Simulation summary

dried a-SiO₂ with strained, exposed Si atoms and 1.4 free OH groups per nm², Si atom (in C6H15O3Si; bonded to 3 O, and to O of the surface) of reacted Si(OEt)4 (split into C6H15O3Si (on O) and C2H5O (on Si)), coverage 0.69 per nm² by PBEsol ΔSCF on r2SCAN+rVV10 geometries (remark: its lab check passed, but had no case like this; one small patch, and a learned potential made the glass; the surface is metastable, as it has a lower form; other products may be lower) → Si 2p3/2 core-electron binding energy (CEBE) from the adsorbate-free substrate's vacuum level on a scale anchored to one measured line 108.04 eV, ΔE_B(Si 2p3/2) relative to the substrate line -0.53 eV
bare Si(100) p(2×2) surface with tilted dimers, surface Si atom (bonded to 3 Si, and to O of the adsorbate; 0.4 Å below the adsorbate-free surface's top heavy atom) beside intact adsorbed EtCOOH, coverage 0.85 per nm² by r2SCAN ΔSCF on r2SCAN+rVV10 geometries → Si 2p3/2 core-electron binding energy (CEBE) from the adsorbate-free substrate's vacuum level on a scale anchored to one measured line 104.67 eV, ΔE_B(Si 2p3/2) relative to the substrate line 0.43 eV, Si 2p3/2 initial-state shift vs. the substrate line 0.18 eV, final-state contribution to the Si 2p3/2 core-level shift relative to the substrate peak 0.25 eV